We ran r²SCAN on HfCu₂Ga₃ (Cmmm, #65) and found that its wavelength (dip in reflectance) is 390 nm and its reflectance (dip in reflectance) is 51 %.

We ran r²SCAN on Pd₃Ag₄ (Immm, #71) and found that its electrons per atom (filled shells, Pd 4d) is 9.5, its band centre from the Fermi level (filled shells, Pd 4d) is -1.95 eV, its electrons per atom (filled shells, Ag 4d) is 9.8 and its band centre from the Fermi level (filled shells, Ag 4d) is -4.36 eV.